{"formula": "C12H16NiO2S8", "sg": "P-1, triclinic", "case": "at 4 gigapascals", "xc": "DD-r2SCANH", "calculated band gap [eV]": 1.08}